Computed values

PBEsol run on Na2CaZrO4 (P1, no. 1) finished: energy of formation = -2.72 eV/atom
PBE run on niobium(V) oxide (I4/mmm, no. 139) (remark: doubtful: it includes the strain energy of another functional's geometry) finished: energy of formation = -2.58 eV/atom; vs experiment: Nb2O5 (high-temperature form, P2/m): formation enthalpy = -2.812 eV/atom (298 K)
TPSS run on ordered PtGe0.25Si0.75 (Cmc21, no. 36) (remark: doubtful: it includes the strain energy of another functional's geometry) finished: energy of formation = -0.59 eV/atom
PBE run on Y3CoAu5 (R-3, no. 148) finished: energy of formation = -0.65 eV/atom
PBEsol run on ordered Sn0.5Si1.5GeC (P3m1, no. 156) finished: energy of formation = 0.39 eV/atom
PBEsol run on Nb4C3 (R3m) finished: energy of formation = -0.59 eV/atom
RPBE run on cobalt blue (CoAl2O4) (remark: not the ground state; doubtful: it includes the strain energy of another functional's geometry) finished: energy of formation = -2.21 eV/atom; vs experiment: formation enthalpy = -1948.9 kJ/mol (298 K)
PBE+D3(BJ) run on Rb5PCl2 (P4/mmm, no. 123) finished: energy of formation = -0.99 eV/atom
LDA run on SnCuO2 (P4mm, no. 99) (remark: doubtful: it includes the strain energy of another functional's geometry) finished: energy of formation = -1.00 eV/atom
PBEsol run on TaTi3Si3Ge (Pm, no. 6) finished: energy of formation = -0.72 eV/atom
PBE run on Pb3C2Ge (P21, no. 4) finished: energy of formation = 1.14 eV/atom
LDA run on 2H-tungsten ditelluride finished: energy of formation = 0.00 eV/atom; vs experiment: WTe2 (Pmn21): formation enthalpy = -38 kJ/mol (single crystal, 298.15 K, fluorine combustion calorimetry)
PBE+U run on Na3Fe3TeO8 (C2/m, no. 12) finished: energy of formation = -1.76 eV/atom
LDA run on LaGeAlTiO6 (F-43m) finished: energy of formation = -3.02 eV/atom
WC run on TiVGe2 (Pmm2, no. 25) finished: energy of formation = -0.34 eV/atom
LDA run on ZnSnO2 (P4/nmm) (remark: doubtful: it includes the strain energy of another functional's geometry) finished: energy of formation = -1.43 eV/atom